First-principles data

Q: What does HISS give for the nitrogen-on-oxygen substitutional defect in amorphous indium-gallium-zinc oxide (In:Ga:Zn molar ratio of 3:1:1) (on the site of a host O formerly bound to In (2.10 Å), In (2.18 Å), In (2.23 Å) and In (2.40 Å)) (remark: a learned potential made the glass; not checked against measurements, and a related check on crystals missed; a single hole may be bound too weakly; one site in one model)?
A: The correlation energy U is 0.38 eV.

Q: What does HSE06 (relaxed in HSE06) give for interstitial O in amorphous InGaZnO4 (cooled at 270 K/ps) (at a site where it rests at charge 0 as a peroxide ion, with O bonded to Zn at 1.94 Å, Zn at 1.98 Å, and O bonded to Zn at 1.93 Å, In at 2.15 Å) (remark: a learned potential made the glass; not checked against measurements, and a related check on crystals missed; one site in one model)?
A: The correlation energy U is -0.08 eV.

Q: What does HISS give for interstitial H in the SiO₂/Si(111) interface region (0.1 Å from interface 2 in a-SiO₂, bonded to 2 Si for q = +1 and to 1 Si for q = -1) (remark: one site in one model; the same calculation in HSE06 missed its lab check)?
A: The effective U for charge state 0 is 0.05 eV.

Q: What does r2SCAN give for hydrogen interstitial near the heterointerface of an amorphous HfO₂ film on amorphous Al₂O₃ (z = 4.5 Å into a-HfO₂ (z = 0 at interface 2), nearest bonded atoms 1 O at q = +1 and 2 Hf at q = -1) (remark: one site in one model; the H stays a proton, with its electrons on the stack's own atoms; not converged with the cell's size; the same calculation in HSE06 missed its lab check)?
A: The effective U for charge state 0 is -2.74 eV.

Q: What does HISS give for oxygen vacancy near the a-Al₂O₃/a-InGa₃Zn₂O₈ interface (interface 1, depth 0.3 Å into a-InGa₃Zn₂O₈, CN(Al) = 1, CN(Ga) = 1, CN(Zn) = 1) (remark: one site in one model; includes a wider rearrangement of the stack; not converged with the cell's size; a lower structure may be missing; the same calculation in HSE06 missed its lab check)?
A: The effective U for charge state +1 is -1.75 eV.

Q: What does HSE06 give for a silicon vacancy close to the Si(001)/HfO₂ interface (at a depth of 3.1 Å in the Si from interface 1, between its upper (001) surface and HfO₂, site bound to 4 Si) (remark: one site in one model; includes a wider rearrangement of the stack; this method missed its lab check)?
A: The effective U for charge state -1 is -0.29 eV.

Q: What does HSE06 give for nitrogen vacancy near the SiO₂/GaN(1-100) interface (6.2 Å deep in GaN, measured from interface 2, 4-fold coordinated by Ga) (remark: one site in one model; this method missed its lab check)?
A: The effective U for charge state +2 is -0.05 eV, the effective U for charge state +1 is 2.67 eV and the effective U for charge state 0 is 0.13 eV.

Q: What does TASK give for an O vacancy in the near-interface region of a SiO₂/Si₃N₄ heterostructure (interface 2, depth 2.6 Å into a-SiO₂, 2 silicon neighbors) (remark: one site in one model; not converged with the cell's size; the same calculation in HSE06 missed its lab check)?
A: The effective U for charge state +1 is -1.09 eV.

Q: What does HSE06 give for the nitrogen-on-oxygen substitutional defect in amorphous indium-gallium-zinc oxide (In:Ga:Zn molar ratio of 1:1:4) (on the site of a host O formerly bound to Zn (1.94 Å), Zn (1.99 Å), Zn (2.01 Å) and Zn (2.02 Å)) (remark: a learned potential made the glass; not checked against measurements, and a related check on crystals missed; a single hole may be bound too weakly; one site in one model; may include the glass's own relaxation; includes a lasting rearrangement of the glass)?
A: The correlation energy U is 0.02 eV.

Q: What does DD-PBE0 give for a-In-Ga-O (In:Ga = 3:1) containing an O_i defect (where, in charge state 0, a peroxide bond joins an O lying 2.04 Å from Ga and 2.14 Å from In to an O lying 2.16, 2.32 and 2.40 Å from three In atoms) (remark: a learned potential made the glass; not checked against measurements, and a related check on crystals missed; a single hole may be bound too weakly; one site in one model)?
A: The correlation energy U is -1.07 eV.

Task: estimate the HISS result for a C vacancy near the interface of SiO2 on 4H-SiC(11-20) (3.8 Å past interface 2 into 4H-SiC, position bonded to 4 silicon atoms) (remark: one site in one model; includes a wider rearrangement of the stack; the carrier is trapped on other atoms nearby; the same calculation in HSE06 missed its lab check).
Answer: effective U for charge state -1 -0.44 eV

Task: estimate the HISS result for the nitrogen-on-oxygen substitutional defect in amorphous indium-gallium-zinc oxide (In:Ga:Zn molar ratio of 4:2:3) (at the position of a host O atom formerly bound to In (2.05 Å), In (2.10 Å) and In (2.11 Å)) (remark: a learned potential made the glass; not checked against measurements, and a related check on crystals missed; a single hole may be bound too weakly; one site in one model).
Answer: correlation energy U 1.50 eV

Q: What does HISS give for an O vacancy near the interface of amorphous HfO2 on amorphous InGaZnO4 (5.2 Å into the amorphous InGaZnO4 from interface 2, at a site bonded to 1 Ga + 2 In) (remark: one site in one model; includes a wider rearrangement of the stack; not converged with the cell's size; a lower structure may be missing; the same calculation in HSE06 missed its lab check)?
A: The effective U for charge state +1 is -1.93 eV.

Task: estimate the r2SCAN result for V_O near the interfaces of a Hf₀.₅Zr₀.₅O₂/SiO₂ bilayer on Si(001) (2.2 Å deep in a-SiO₂ from interface 1 with the top (001) surface of Si, 2-fold Si-coordinated site) (remark: one site in one model; not converged with the cell's size; the same calculation in HSE06 missed its lab check).
Answer: effective U for charge state +1 0.21 eV

Q: What does r2SCAN give for V_O near the interfaces of a HfO₂/SiO₂ bilayer on Si(110) (1.6 Å into the amorphous SiO2 from interface 2, the first interface of SiO2 with HfO2, at a site bonded to 2 Si) (remark: one site in one model; not converged with the cell's size; the same calculation in HSE06 missed its lab check)?
A: The effective U for charge state +1 is -2.59 eV.

Q: What does HISS give for Si dangling bond (two Si and one O back bonds) near the interface of ZrO₂ on Si(001) with a SiO₂ interlayer (0.6 Å deep in Si, interface 1, top SiO₂/Si(001) interface) (remark: one site in one model; the same calculation in HSE06 failed its lab check)?
A: The effective U for charge state 0 is 1.18 eV.